| crystal | system | theory | remark | result |
|---|---|---|---|---|
| acetic acid adsorbed on bare monoclinic ZrO2(001) | coverage 0.93 per nm², intact | ωB97M-V//r2SCAN+rVV10 | the surface is metastable, as it has a lower form; a bond of the surface opens | adsorption energy (negative if bound) -2.90 eV |
| Ta(NMe2)5 adsorbed on GaN(0001), with OH on three in four of the top Ga atoms and H2O on the rest | coverage 0.95 per nm², intact | rev-vdW-DF2//r2SCAN+rVV10 | not checked against measurements; the slab has an unscreened polarization field; the surface is metastable, as it has a lower form | adsorption energy (negative if bound) -0.65 eV |
| H2 adsorbed on Ge(100)-(2×1), with one OH and one H on each dimer, and every OH on the same side of the row | coverage 0.78 per nm², intact | ωB97M-V//r2SCAN+rVV10 | not checked against measurements | adsorption energy (negative if bound) -0.11 eV |
| Cl(ads) on TaSi2(10-12) (Si termination, Ta precoverage 17.7 nm⁻²) | 1.53 nm² cell | optB88-vdW//rev-vdW-DF2 | the same calculation in rev-vdW-DF2 missed its lab check on clean surfaces; the surface itself rearranges; an adsorbed state may be short-lived; the layer has a lower arrangement that the search missed | adsorption energy (negative if bound) -4.96 eV |
| N2 on PF3-precovered Ru(0001) (2.9 PF3/nm²) | 1.02 nm² cell | RPBE//rev-vdW-DF2 | the same calculation in rev-vdW-DF2 missed its lab check on clean surfaces | adsorption energy (negative if bound) -0.29 eV; change in adsorption energy from the clean surface (positive if weaker) 0.02 eV |
| Ti(CH3CH(CH3)O)4 adsorbed on Si/Ti-terminated Ti5Si3(0001) | - | optB88-vdW//rev-vdW-DF2 | the same calculation in rev-vdW-DF2 missed its lab check | adsorption energy (negative if bound) -3.95 eV; formation energy (against Ti(s), CH4(g), H2O(g) and H2(g)) -0.15 eV |
| AlI3 adsorbed on Al-terminated γ-TiAl(110) precovered with 4.4 N(CH3)2 per nm² | 1.37 nm² cell | r2SCAN+rVV10//rev-vdW-DF2 | the same calculation in rev-vdW-DF2 missed its lab check on clean surfaces; the surface itself rearranges; the layer rearranges into a higher form than its reference, and a lower one may exist; the slab's lower magnetic state isn't used | adsorption energy (negative if bound) -0.89 eV |
| SiH3N(CH3)2 on Ni/Si-terminated NiSi(111) with 3.5 preadsorbed N(CH3)2 per nm² | 1.16 nm² cell | rev-vdW-DF2 | this method missed its lab check on clean surfaces; an adsorbed state may be short-lived | adsorption energy (negative if bound) -0.37 eV |
| SiH3(NMe2) adsorbed on 4H-SiC(000-1), with one H on each top C atom | coverage 1.02 per nm², intact | HSE06-D3//r2SCAN+rVV10 | not checked against measurements | adsorption energy (negative if bound) -0.52 eV |
| HNMe2 adsorbed on Si(111), with one OH on each top Si atom | coverage 0.87 per nm², intact | ωB97M-V//r2SCAN+rVV10 | not checked against measurements; an idealized termination | adsorption energy (negative if bound) -0.76 eV |
| SiCl4 adsorbed on Si-terminated NiSi2(111) precovered with 7.8 CO per nm² | 1.15 nm² cell | rev-vdW-DF2 | this method missed its lab check on clean surfaces; an adsorbed state may be short-lived; the layer has a lower arrangement that the search missed; the layer is metastable | adsorption energy (negative if bound) -0.48 eV; change in adsorption energy from the clean surface (positive if weaker) -0.08 eV |
| Cl(ads) on NbSi2(10-12) (Si termination, N precoverage 3.9 nm⁻²) | 1.53 nm² cell | r2SCAN+rVV10//rev-vdW-DF2 | the same calculation in rev-vdW-DF2 missed its lab check on clean surfaces; the surface itself rearranges; the layer rearranges into a lower form than its reference; the search may have missed a lower arrangement of the layer | adsorption energy (negative if bound) -3.84 eV; change in adsorption energy from the clean surface (positive if weaker) -0.03 eV |